{"formula": "TiVB₄", "sg": "Immm, no. 71", "xc": "DFT-PBEsol", "electrical resistivity at 300 K [μΩ·cm]": 7}